DFT results

[PBE] α-Fe2O3, biaxial ε∥ = +4.5%, (0001) plane: energy relative to the unstrained cell = 36.25 meV/atom, mean in-plane stress, positive in tension = 12.67 GPa
[SevenNet-l3i5 (machine-learned potential)] PtAg3 intermetallic (space group Pm-3m), biaxial ε∥ = +2.25%, (001) plane: energy relative to the unstrained cell = 5.447 meV/atom, mean in-plane stress, positive in tension = 2.040 GPa
[LDA (VWN)] Zr3N (zirconium nitride) (space group R-3c), biaxial ε∥ = -2.25%, (0001) plane (remark: doubtful: it includes the strain energy of another functional's geometry): energy relative to the unstrained cell = 5.011 meV/atom
[PBE] NiTe (nickel telluride), ultrathin sheet, both in-plane lattice constants changed by +2.4% (remark: doubtful): energy relative to the unstrained cell = 5.584 meV/atom
[r2SCAN] wurtzite ZnO (space group P63mc), +5.4% shear strain between [0001] and [11-20] (remark: doubtful: it includes the strain energy of another functional's geometry): energy relative to the unstrained cell = 4.429 meV/atom
[SevenNet-l3i5 (machine-learned potential)] ScCu2InO4 (scandium copper indium oxide) (space group C2/m), biaxial ε∥ = -1.5%, (010) plane: energy relative to the unstrained cell = 5.192 meV/atom, mean in-plane stress, positive in tension = -4.098 GPa
[PBEsol] La3Ag3Si2Ge (space group P-6), +1% biaxial strain in the (0001) plane, other dimensions held: energy relative to the unstrained cell = 2.150 meV/atom, mean in-plane stress, positive in tension = 1.626 GPa
[MACE-MPA-0 (machine-learned potential)] WSiC2 (space group I-42d), biaxial ε∥ = +2%, (001) plane: energy relative to the unstrained cell = 6.514 meV/atom, mean in-plane stress, positive in tension = 4.457 GPa
[PET-OMat-S (machine-learned potential)] Cd3ZnTe2Se2 (space group Cmm2), biaxial ε∥ = +1%, (010) plane: energy relative to the unstrained cell = 1.396 meV/atom, mean in-plane stress, positive in tension = 0.708 GPa
[MACE-MPA-0 (machine-learned potential)] Mn4Te3Se (space group R-3m), uniaxial [0001] strain of -0.75%: energy relative to the unstrained cell = 0.231 meV/atom, uniaxial stress, positive in tension = -0.426 GPa
[PET-MAD-S 1.6 (machine-learned potential)] HfPtSi (hafnium platinum silicide) (space group F-43m), (110) in-plane biaxial strain of +2%, no out-of-plane cell relaxation: energy relative to the unstrained cell = 17.46 meV/atom, mean in-plane stress, positive in tension = 7.143 GPa
[PBEsol] Al3As2Sb (space group Imm2), +2.4% [100] uniaxial strain, lateral dimensions fixed: energy relative to the unstrained cell = 5.027 meV/atom, uniaxial stress, positive in tension = 2.693 GPa
[MEAM (force field)] Co3Cu4 intermetallic (space group R-3m), (0001) in-plane biaxial strain of +3%, no out-of-plane cell relaxation: energy relative to the unstrained cell = 24.84 meV/atom, mean in-plane stress, positive in tension = 10.46 GPa
[PBEsol] LiAgClBr (space group P4/mmm), (100) in-plane biaxial strain of +2.4%, no out-of-plane cell relaxation: energy relative to the unstrained cell = 6.395 meV/atom, mean in-plane stress, positive in tension = 2.081 GPa
[PET-OMat-S (machine-learned potential)] wolframite NiWO4, biaxial ε∥ = -1%, (100) plane: energy relative to the unstrained cell = 1.791 meV/atom, mean in-plane stress, positive in tension = -2.562 GPa
[r2SCAN+D3(BJ)] HfZr2TaSe8 (hafnium zirconium tantalum selenide) (space group C2/m), [001]–[010] shear strain: +1.2%: energy relative to the unstrained cell = 0.539 meV/atom, shear stress = 0.595 GPa